crystal & space group & case & theory & remark & result & experimental value \\
\hline
chalcopyrite As$_{2}$BeSn (116) surface & - & - & r²SCAN+rVV10 & - & γ$_{surf}$ 1.04 J m⁻² & - \\
OSc$_{2}$ & I4$_{1}$/amd & - & DFT (r2SCAN) & - & 300 K resistivity of 8-nm-wide square nanowires from r2SCAN, corrected for spin-orbit interaction where applicable 55.6 uOhm cm; electron Drude lifetime τ$_{D}$ at T = 300 K from r2SCAN, with spin–orbit correction if any 13.8 fs; ρ$_{ph}$(77 K) from Ziman's formula (r2SCAN, with any SOC correction) 4.83 uOhm cm; ω$_{p}$ (r2SCAN + SOC correction, if any) 2.59 eV; temperature coefficient of the phonon-limited resistivity at 300 K (r2SCAN, with any spin-orbit correction) 0.412 % per K; resistivity along the most resistive direction divided by that along the least resistive (r²SCAN, any spin-orbit correction included) 1.59 & - \\
DyP$_{2}$Pt$_{8}$ & C2/m & - & DFT (r2SCAN) & - & crystal density 16.64 g cm⁻³; signed distance to the hull of all other phases (positive above) -5 meV/atom; density of states at the Fermi level 0.40 per eV per atom & - \\
GeNi$_{2}$Zr & P2$_{1}$/c & - & DFT (r2SCAN) & - & crystal density 8.19 g cm⁻³; cohesive energy 5.32 eV atom⁻¹; density of states at the Fermi level 0.408 per eV per atom & - \\
BaCuLaO$_{5}$Sm & Cmmm & - & r²SCAN+rVV10 & 4f moments left out; the magnetic order is undecided & max. atomic moment 0.61 μB; magnetisation μ$_{0M}$ 0.09 T; lowest energy among non-FM spin configurations, referenced to FM 0.0 meV per magnetic atom & - \\
DyZrSn & P4/nmm & - & DFT (r2SCAN) & 4f moments left out & net magnetization 0.00 μB per atom & - \\
ordered Mg$_{0.5}$Cd$_{0.5}$Te & I$\bar{4}$2d & - & r²SCAN+rVV10 & - & E$_{form}$ -0.77 eV atom⁻¹ & - \\
CHfOZr & R3m & - & DFT (r2SCAN) & - & mean atomic volume 12.4 Å^3/atom & - \\
FeSi-type GeRu & - & - & hybrid DFT (HSE06) & - & κ$_{ph}$ at 300 K along the most thermally conductive direction, from the BTE at the HSE06 level 11.69 W/(m K) & - \\
SeTe$_{2}$ & P6$_{3}$mc & - & hybrid DFT (HSE06) & - & calculated band gap 0.59 eV & - \\
Nb$_{3}$O$_{10}$Sr$_{4}$ (001) surface & I4/mmm & - & DFT (r2SCAN) & - & γ$_{surf}$ 0.82 J m⁻² & - \\
Co$_{4}$Fe$_{2}$GaSi (001) surface & P4/mmm & - & DFT (r2SCAN) & - & γ$_{surf}$ 2.81 J m⁻² & - \\
Ba$_{4}$Bi$_{3}$Lu$_{3}$O$_{18}$Sr$_{2}$ & Cm & - & DD-r²SCANH with spin-orbit coupling & - & calculated band gap 4.19 eV & - \\
Fe$_{2}$Ga$_{3}$Mn & C2/m & - & DFT (r2SCAN) & - & bulk modulus B 128 GPa & - \\
As$_{2}$Ga$_{2}$O$_{7}$Sr & Pnma & - & DFT (r2SCAN) & - & shear modulus G 21 GPa; Young's modulus of elasticity 56 GPa & - \\
orthorhombic CaO$_{3}$Zr & Pnma & - & r²SCAN+rVV10 & - & crystal density 4.65 g cm⁻³; signed distance to the hull of all other phases (positive above) -20 meV/atom; cohesive energy 7.00 eV atom⁻¹ & density 4.621 g/cm³ (perovskite type, X-ray cell volume) \\
ordered ZnSe$_{0.8}$S$_{0.2}$ & I$\bar{4}$ & - & DFT (r2SCAN) & - & mean atomic volume 22.1 Å^3/atom & - \\
Ba4Bi3O10 & I4/mmm & (103) surface & DFT (r2SCAN) & - & γ$_{surf}$ 0.54 J m⁻² & - \\
Zn(IO$_{3}$)$_{2}$·H$_{2}$O & P2$_{1}$/c & - & r²SCAN0 & - & high-frequency dielectric constant 2.96; frequency of the lowest Γ-point optical mode -8 cm⁻¹; wavenumber of the highest vibrational mode at the Brillouin zone center with TO–LO splitting 3762 cm⁻¹ & - \\
Cd$_{2}$CuInS$_{4}$ & Cm & - & hybrid DFT (HSE06) & - & calculated min. direct gap 1.11 eV; calculated electronic band gap E$_{g}$ with SOC included 1.09 eV; crystal density 4.68 g cm⁻³; signed distance to the hull of all other phases (positive above) 32 meV/atom & - \\
Cu$_{3}$PSe$_{4}$ & I$\bar{4}$2m & - & DFT (r2SCAN) & - & shear modulus G 30 GPa; Young's modulus of elasticity 79 GPa & - \\
BiIn$_{2}$P & I$\bar{4}$2d & - & DFT (r2SCAN) & without scattering by electrons & r2SCAN-BTE κ$_{l}$ ∥ a at 300 K 6.33 W/(m K); BTE-calculated b-direction phonon thermal conductivity κ$_{ph}$ at 300 K in r2SCAN 6.33 W/(m K); phonon thermal conductivity along the c axis at 300 K from r2SCAN Boltzmann transport calculations 5.22 W/(m K); average lattice thermal conductivity κ$_{L}$ at 300 K without isotope scattering (Boltzmann transport equation, r2SCAN) 5.97 W/(m K); lattice contribution to the thermal conductivity at 300 K, maximized over direction (Boltzmann equation, r2SCAN functional) 6.33 W/(m K) & - \\
AuCl$_{4}$Cs & C2/c & - & BSE on r²SCAN & - & Cl K-edge XLD 0.56 Mb; BSE depth of the lowest-energy Cl K-edge XAS peak below the CBM 2.9 eV & - \\
defect chalcopyrite CdAl2Te4 & I-4 & temperature: 300, mass of: Al, mass: 112.4 & Boltzmann equation in r²SCAN+rVV10, with Al's mass set to 112.4 & - & average lattice thermal conductivity at 300 K (BTE, r2SCAN) with the atomic mass of one element changed 3.65 W/(m K); r2SCAN Boltzmann-transport lattice thermal conductivity κ$_{l}$ along the best-conducting direction at 300 K after mass substitution on one element 4.15 W/(m K); lowest directional κ$_{L}$ at 300 K (r2SCAN, phonon BTE, mass of one element altered) 3.40 W/(m K); ratio of maximum to minimum directional lattice thermal conductivity at 300 K from the Boltzmann transport equation with r2SCAN and an altered atomic mass for one element 1.22; isotopically pure average lattice thermal conductivity at 300 K (r2SCAN, BTE, one element's mass changed) 3.69 W/(m K); mean relative phonon linewidth at 300 K (BTE, r2SCAN, one element's mass changed) 1.00 % & - \\